DFT results

| Crystal | Symmetry | System | Method | Remark | Result |
|---|---|---|---|---|---|
| ZnMn<sub>6</sub>GeC<sub>2</sub> | P4/mmm | - | LDA | - | lowest optical phonon at the zone centre (negative if imaginary) 120.8 cm⁻¹ |
| Mn<sub>2</sub>In<sub>2</sub>N<sub>3</sub>Cl<sub>3</sub> | P-6m2 | - | r2SCAN | doubtful: it includes the strain energy of another functional's geometry | formation energy -0.3 eV/atom |
| InCuSTe | I2<sub>1</sub>2<sub>1</sub>2<sub>1</sub> | +1.2% shear strain between [100] and [010] | AM05 | - | energy relative to the unstrained cell 0.361 meV/atom; shear stress 0.381 GPa |
| HfZrPb<sub>2</sub>O<sub>6</sub> | R3m | - | PBE | - | formation energy -2.5 eV/atom |